CsHfReN4 (P63), (11-20) surface; r²SCAN+rVV10; surface energy 1.18 J/m^2
Sc₃Ta₃Os₈Sn₂ (110) surface (Pm3̄m); r²SCAN+rVV10; surface energy 2.78 J/m^2
Co₂₄TaSe₅₀ (101̄0) surface (P3̄m1), spin polarisation off; r²SCAN+rVV10; surface energy 0.88 J/m^2
Al₁₉VTe₁₀S₂₀ (12̄0) surface (P1); r²SCAN+rVV10; surface energy 0.84 J/m^2